Computed values

(10-11) TlZrTeSe surface (space group P3m1) by r2SCAN+rVV10 -> surface energy 0.34 J/m²
2H-GaN drift region with a thickness of 25 µm and a doping level of 2 × 10¹⁵ cm⁻³ by Band-to-band tunnelling model with HSE06 gap and PBE momentum matrix elements (remark: an upper limit) -> log10 of the tunnelling current at breakdown -20 A/cm²
NiPd2Al3 (space group Cmmm) by DFT (r2SCAN) -> volume 13.4 Å³ per atom
Mg3Pd (space group P63cm), point defect H_i by DFT (r2SCAN) -> binding energy of one added H atom 0.09 eV, volume that one added H atom takes up 2.2 Å³, change of the cell's net moment with one H atom added 0.00 μB
K4Ca(CN2)3 (space group R-3m) by r2SCAN+U ΔSCF, scaled to measurement -> estimated energy of Eu²⁺'s lowest 4f-5d absorption 2.66 eV
(100) ScNiSi3 surface (space group Cmmm), spin-paired calculation by DFT (r2SCAN) -> work function 4.64 eV
Re3Ga2 (space group P-3m1) by DFT (r2SCAN) -> formation energy 0.16 eV per atom
ordered Na0.2Li0.8H (space group I4/m) by DFT (r2SCAN) -> formation energy -0.40 eV per atom
Cs2Zn3S4 (space group Ibam), point defect P_S by r2SCAN, against HSE06's band edges -> defect's donor level, below the conduction-band bottom 2.80 eV, dopant's acceptor level above the valence-band top 1.52 eV, defect's deepest level, from the nearer band edge 1.52 eV
TiCoGe (space group P-62m) by DFT (r2SCAN) -> magnetic moment 0.00 μB per atom
Cu2WS4 (space group P-42m) by HSE06+D3 -> formation energy -0.39 eV per atom
Sc3CdO (space group Pm-3m) by DFT (r2SCAN) -> formation energy -1.52 eV per atom
(001) Sb2Te5O16F8 surface (space group P-1) by HSE06, with the vacuum from r2SCAN+rVV10 -> ionisation energy by HSE06 11.40 eV, electron affinity by HSE06 at the most stable face 7.99 eV
CsNiRu2Sb3 (space group Immm) by r2SCAN+rVV10 -> volume 28.2 Å³ per atom
PrPd2H2 (space group P6/mmm), (10-10) surface by DFT (r2SCAN) -> work function 4.18 eV
(100) RbLiO surface (space group Cmce) by DD-RSH-CAM, with the vacuum from r2SCAN+rVV10 -> ionisation energy by DD-RSH-CAM at the most stable face 3.17 eV, electron affinity by DD-RSH-CAM -2.59 eV